DFT results

amorphous Ni₄₄Ta₃₁B₁₈P₇ by r2SCAN (remark: a learned potential made the glass; this method failed its lab check) -> total thermal conductivity λ at T = 100 K 1.68 W m-1 K-1, total thermal conductivity λ at T = 150 K 2.37 W m-1 K-1, total thermal conductivity λ at T = 200 K 3.03 W m-1 K-1, total thermal conductivity λ at T = 250 K 3.68 W m-1 K-1, total thermal conductivity λ at T = 400 K 5.65 W m-1 K-1, total thermal conductivity λ at T = 500 K 7.00 W m-1 K-1